Calculations on vanadium(IV) oxide(B) with r2SCAN+U yield a ρλ figure of merit along the worst transport axis of 846 ×10⁻¹⁶ Ω m² and a charge-current spin polarization P$_j$ of 100 %.

Calculations on Ca3 Fe2 Ge4 (C2/m, monoclinic) with DFT (r2SCAN) yield a ρλ figure of merit along the worst transport axis of 92.2 ×10⁻¹⁶ Ω m².

With DFT (r2SCAN), we obtain for La5Al9 (R-3m) a ρλ figure of merit along the worst transport axis of 25.0 ×10⁻¹⁶ Ω m² and a charge-current spin polarization P$_j$ of 10 %.

Calculations on Ba3 Pd2 Zn3 (Cmcm, orthorhombic) with DFT (r2SCAN) yield a ρλ figure of merit along the worst transport axis of 49.5 ×10⁻¹⁶ Ω m².

With DFT (r2SCAN), we obtain for Sr2Pt3 (Cmce) a ρλ figure of merit along the worst transport axis of 53.3 ×10⁻¹⁶ Ω m².

With r2SCAN+rVV10, we obtain for Y4AsPTe2 (P2/m) a ρλ figure of merit along the worst transport axis of 39.4 ×10⁻¹⁶ Ω m².

With DFT (r2SCAN), we obtain for As1 La4 N2 (Cmcm, orthorhombic) a ρλ figure of merit along the worst transport axis of 56.4 ×10⁻¹⁶ Ω m² and a charge-current spin polarization P$_j$ of -30 %.

Calculations on Au1 Hf1 Sc1 (C2/m, monoclinic) with DFT (r2SCAN) yield a ρλ figure of merit along the worst transport axis of 34.5 ×10⁻¹⁶ Ω m².